According to r²SCAN+rVV10//rev-vdW-DF2, the reaction Al(dmap)Cl* → AlCl* + dmap* on Al/Cu-terminated θ-CuAl2(101) (dmap: 1-dimethylamino-2-propoxide) (remark: this method puts whole depositions too far uphill) has a ΔE_rxn (species adsorbed separately) of 0.82 eV.
According to optB88-vdW//rev-vdW-DF2, the reaction HCOOH* → COOH* + H* on Ru(0001) precovered with 11.8 F per nm² (1.02 nm² cell) (remark: not checked against measurements) has a ΔE_rxn (species adsorbed separately) of 1.20 eV.
At the rev-vdW-DF2 level, the fragmentation of surface-bound SiH3SiH2 into SiH3 and SiH2 adsorbates on Si-terminated Mo3Si(110) after preadsorption of 5.9 × 10¹⁴ O atoms/cm² (1.35 nm² surface supercell) (remark: not checked against measurements; the layer rearranges into a higher form than its reference, and a lower one may exist; an adsorbate has partly split) shows a ΔE_rxn (species adsorbed separately) of -0.27 eV.
At the RPBE//r²SCAN+rVV10 level, the etch step I(g) → I (on its neighbour Si and a further Si), with the surface's Si-Si parted (the first reaction of I• near the Si-Si back bond of (*Si)2(*SiH)SiI) on (2×1) Si(100) with H on every dimer atom, one each (surface unit cell of 1.18 nm²) (remark: not checked against measurements; without the halogen atom's spin-orbit coupling) shows an energy of reaction, separated reactants to product of 0.19 eV.
According to r²SCAN+rVV10//rev-vdW-DF2, splitting of RhO(CH2CHCHCH2)* into co-products RhO* and CH2CHCHCH2* on the (100) face of rhodium (remark: this method puts whole depositions too far uphill) has a ΔE_rxn (species adsorbed separately) of -0.03 eV.
At the r²SCAN+rVV10//rev-vdW-DF2 level, the reaction N2H4* → 2 NH2* on Mo(321) precovered with 1.8 acac per nm² (1.67 nm² cell, acac: acetylacetonate) (remark: not checked against measurements; the layer has a lower arrangement that the search missed) shows a ΔE_rxn (species adsorbed separately) of -3.77 eV.
According to r²SCAN+rVV10//rev-vdW-DF2, the reaction NiCl2* + Si* → NiCl* + SiCl* on Ni/Si-terminated NiSi(010) (axes b < a < c) (remark: this method puts whole depositions too far uphill) has a ΔE_rxn (species adsorbed separately) of -0.54 eV.
According to RPBE//rev-vdW-DF2, the reaction Sc(acac)3* + H* → Sc(acac)2* + Hacac* on Sc/Si-terminated ScSi(010) (axes c < a < b) (Hacac: acetylacetone (enol), acac: acetylacetonate) (remark: this method puts whole depositions too far uphill) has a ΔE_rxn (species adsorbed separately) of 0.09 eV.
According to HSE06-D3(BJ)//r²SCAN+rVV10, the etch step (*Ge)(*GeH)2GeCl + Cl(g) → (*GeH)2GeCl2 + *Ge• (Cl• breaking the Ge-Ge back bond) on Ge(110):H with one H per top Ge (surface unit cell of 1.36 nm²) (remark: not checked against measurements; without the halogen atom's spin-orbit coupling) has an energy of reaction, separated reactants to product of -1.57 eV.
At the r²SCAN+rVV10//rev-vdW-DF2 level, the reaction RuHF4* → RuF4* + H* on Al/Ru-terminated RuAl(110) (remark: this method puts whole depositions too far uphill; the energy of spin polarization is rev-vdW-DF2's; the slab's lower magnetic state isn't used) shows a ΔE_rxn (species adsorbed separately) of -0.76 eV.
At the rev-vdW-DF2 level, the dissociation step CH(a) → C(a) + H(a) on Ir(111) with a pre-existing adlayer of 9.7 O atoms per nm² (1.03 nm² surface supercell) (remark: not checked against measurements; the layer rearranges into a higher form than its reference, and a lower one may exist; the search may have missed a lower arrangement of the layer) shows a ΔE_rxn (species adsorbed separately) of 1.53 eV.
According to rev-vdW-DF2//r²SCAN+rVV10, the etch step (*Br)(*O)2ZnBr → the surface without it + ZnBr2(g) (ZnBr2 leaving; once the site has reacted with 2 HBr) on amorphous InGaZnO4 with no adsorbates or capping groups (at the Zn that starts bonded to O at 1.92, O at 2.03, Br at 2.33 and Br at 2.63 Å, whose 1.92 Å bond breaks, whose 2.03 Å bond breaks, 1.16 nm² cell) (remark: not checked against measurements; one patch of a glass that a learned potential made; other bonds change too) has an energy change on reaction to the separated products of 1.71 eV and an energy required to desorb the volatile reaction product of 1.29 eV.
According to HSE06-D3(BJ)//r²SCAN+rVV10, the reaction O-H* + O-Cu(dmap)* → (O)2Cu* + Hdmap (later ligand exchange; following O-H* + Cu(dmap)2 → O-Cu(dmap)* + Hdmap; the grafted Cu is bonded to one O of the surface; dmap = 1-dimethylamino-2-propoxo) on amorphous SiO2 with 4.1 OH per nm² (1.45 nm² cell) (remark: not checked against measurements; may be largely strain; one patch of a glass that a learned potential made) has an E_rxn to fully separated products of 2.66 eV, a pre-desorption reaction energy (to adsorbed products) of -0.22 eV and an E_des (product) of 2.88 eV.
According to r²SCAN+rVV10, the reaction O-H* + O-GaMe2* → (O)2GaMe* + CH4 (later ligand exchange; following O-H* + GaMe3 → O-GaMe2* + CH4; the grafted Ga is bonded to one O and one OH of the surface) on hydroxyl-terminated α-Al2O3(0001), 15.3 bridging OH per nm² (surface cell area 1.37 nm²) (remark: not checked against measurements) has a reaction energy to separated products at the most favourable site found of -0.85 eV.
According to r²SCAN+rVV10//rev-vdW-DF2, cyclo[C(O)CH2CH2CCHCH2CH2CH]* + * → cyclo[C(O)CCH2CH2CHCCH2CH2]* + H* over Pt(111) (remark: not checked against measurements) has a ΔE_rxn (species adsorbed separately) of -0.24 eV.
According to r²SCAN+rVV10//rev-vdW-DF2, SiI4* → SiI3* + I* on the Si-terminated Mo5Si3(110) surface (remark: not checked against measurements) has a ΔE_rxn (species adsorbed separately) of -0.50 eV.